First-principles data

1. CrMo2N4V (P3m1), Ti substitutional on vanadium (Ti_V), 1-in-4 replacement: DFT-PBEsol (remark: doubtful) maximum spin magnetic moment on a single atom 1.131 μ_B
2. AlN, Ir substitutional on Al (Ir_Al), 1-in-24 replacement: r2SCAN50 (remark: doubtful: differences from other cells or methods may come from unequal k-meshes, smearings or other settings) maximum spin magnetic moment on a single atom 1.091 μ_B